Simulation summary

r²SCAN run on Ir2YMg2 in I4/mmm, #139, on the lattice of Mg2YFe2 finished: density of states within about 0.2 eV of the Fermi energy = 0.400 states/eV per atom